DFT results

| compound | symmetry | method | calculated band gap Eg [eV] |
|---|---|---|---|
| NaSO2 | P2/c | DFT-HSE06 | 3.53 |